DFT results

clean (111) facet of Cu, reaction RuO4 → RuO3* + O* at a full inhibitor layer of 1-octanethiol (bound by OctSH → C8H17S* + ½ H2; 6.1 per nm²), 1.48 nm² supercell, gas pressure 10 Pa
functional: transition-state theory on r²SCAN+rVV10
remark: not checked against measurements; from a constrained structure, not a true saddle; the top may be a constrained point on the way into the layer; with estimated vibrations
Arrhenius activation energy of the reaction from the adsorbed state (250 °C): 2.02 eV
log10 of the prefactor of the reaction from the adsorbed state in s⁻¹ (250 °C): 12.1
log10 of the rate constant of the reaction from the adsorbed state in s⁻¹ (250 °C): -7.4
log10 of the reverse rate constant in s⁻¹ (250 °C): -9.0
log10 of the reaction probability per collision (250 °C): -16.9

methylated amorphous SiO2 with 2.8 Si-CH3/nm² and 1.4 OH/nm² (model of SiOCH), reaction O-H* + Ir(MeCp)(chd) → O-Ir(chd)* + MeCpH (Ir(MeCp)(chd) = (1,3-cyclohexadiene)(methylcyclopentadienyl)iridium), 1.45 nm² supercell, gas pressure 10 Pa
functional: transition-state theory on HSE06-D3(BJ)//r²SCAN+rVV10
remark: r2SCAN+rVV10 missed its lab check on sticking probabilities; one patch of a glass that a learned potential made; the slab may have a lower form
Arrhenius activation energy of the reaction from the adsorbed state (250 °C): 1.59 eV
log10 of the rate constant of the reaction from the adsorbed state in s⁻¹ (250 °C): -2.6
log10 of the reverse rate constant in s⁻¹ (250 °C): 7.6
log10 of the reaction probability per collision (250 °C): -13.7

amorphous Al2O3 with 7.2 OH per nm², reaction [C6H5FN]* + MoCl5 → Cl* + [C6H5FN]MoCl4 at a full inhibitor layer of FC6H4NH2 (bound by FC6H4NH2 + OH* → C6H5NF* + H2O; 3.6 per nm²), 1.11 nm² cell, gas at 10 Pa
functional: transition-state theory on rev-vdW-DF2//r²SCAN+rVV10
remark: not checked against measurements; from a constrained structure, not a true saddle; one patch of a glass that a learned potential made; the adsorbed precursor is ionized, so this holds only at about one per cell; the constraint may raise the top; the slab has a lower form; with estimated vibrations
Arrhenius activation energy of the reaction from the adsorbed state (400 °C): 1.43 eV
log10 of the rate constant of the reaction from the adsorbed state in s⁻¹ (400 °C): -0.4

clean (100)-oriented TiN surface, reaction Ru(EtCp)2 → C14H17Ru* + H* (by C-H scission, on the surface's metal atoms; Ru(EtCp)2 = bis(ethylcyclopentadienyl)ruthenium) at a full inhibitor layer of butanoic acid (bound by nPrCOOH → C4H7O2* + ½ H2; 5.6 per nm²), 1.78 nm² supercell, gas pressure 10 Pa
functional: transition-state theory on rev-vdW-DF2//r²SCAN+rVV10
remark: not checked against measurements; from a constrained structure, not a true saddle; with estimated vibrations
Arrhenius activation energy of the reaction from the adsorbed state (250 °C): 4.71 eV
log10 of the rate constant of the reaction from the adsorbed state in s⁻¹ (250 °C): -31.9
log10 of the reaction probability per collision (250 °C): -46.2

OH-terminated a-HfO2 (6.7 groups/nm²) following O–H* + Mo[NC(CH3)3]2[N(CH3)2]2(g) → O–Mo[NC(CH3)3]2[N(CH3)2]* + HN(CH3)2(g), reaction Mo(NtBu)2(NMe2)* + H2 → MoH(NtBu)(NHtBu)(NMe2)*, 2.39 nm² supercell, gas pressure 10 Pa
functional: transition-state theory on HSE06-D3(BJ)//r²SCAN+rVV10
remark: not checked against measurements; one patch of a glass that a learned potential made; other bonds change too; the reference surface relaxed to a lower form; with estimated vibrations
Arrhenius activation energy of the reaction from the adsorbed state (250 °C): 1.44 eV
log10 of the rate constant of the reaction from the adsorbed state in s⁻¹ (250 °C): -3.6
log10 of the reverse rate constant in s⁻¹ (250 °C): 1.2
log10 of the forward rate per site in s⁻¹, ignoring the reverse reaction (250 °C): -11.0

clean (110) facet of W, reaction Hf(MeCp)2Me(OMe) → C14H19HfO* + H* (by C-H scission; Hf(MeCp)2Me(OMe) = methoxo(methyl)bis(methylcyclopentadienyl)hafnium) at a full inhibitor layer of butanethiol (bound by BuSH → C4H9S* + ½ H2; 6.1 per nm²), 1.48 nm² supercell, gas pressure 10 Pa
functional: transition-state theory on optB88-vdW//r²SCAN+rVV10
remark: not checked against measurements; from a constrained structure, not a true saddle; with estimated vibrations
Arrhenius activation energy of the reaction from the adsorbed state (250 °C): 7.73 eV
log10 of the rate constant of the reaction from the adsorbed state in s⁻¹ (250 °C): -63.7
log10 of the reaction probability per collision (250 °C): -76.3

clean (110) facet of Mo, reaction [C6H5N]H* + Al(iBu)3 → [C6H5N]Al(iBu)2* + isobutane (Al(iBu)3 = triisobutylaluminium) at a full inhibitor layer of aniline (bound by aniline → C6H6N* + ½ H2; 2.6 per nm²), 1.54 nm² supercell, gas pressure 10 Pa
functional: transition-state theory on optB88-vdW//r²SCAN+rVV10
remark: not checked against measurements; with estimated vibrations
Arrhenius activation energy of the reaction from the adsorbed state (250 °C): 1.04 eV
log10 of the rate constant of the reaction from the adsorbed state in s⁻¹ (250 °C): 1.9
log10 of the reverse rate constant in s⁻¹ (250 °C): -5.1
Arrhenius activation energy of desorption of the gaseous product (250 °C): 0.65 eV
log10 of the rate constant of desorption of the gaseous product in s⁻¹ (250 °C): 9.9
log10 of the reaction probability per collision (250 °C): -5.9

clean (100)-oriented TiC surface, reaction Ru(EtCp)2 → C14H17Ru* + H* (by C-H scission; Ru(EtCp)2 = bis(ethylcyclopentadienyl)ruthenium) at a full inhibitor layer of butanethiol (bound by BuSH → C4H9S* + H*; 2.5 per nm²), 1.21 nm² supercell, gas pressure 10 Pa
functional: transition-state theory on r²SCAN+rVV10
remark: not checked against measurements; an unconfirmed saddle; with estimated vibrations
Arrhenius activation energy of the reaction from the adsorbed state (250 °C): 2.47 eV
log10 of the prefactor of the reaction from the adsorbed state in s⁻¹ (250 °C): 13.1
log10 of the rate constant of the reaction from the adsorbed state in s⁻¹ (250 °C): -10.7
log10 of the reverse rate constant in s⁻¹ (250 °C): 6.3
log10 of the forward rate per site in s⁻¹, ignoring the reverse reaction (250 °C): -15.9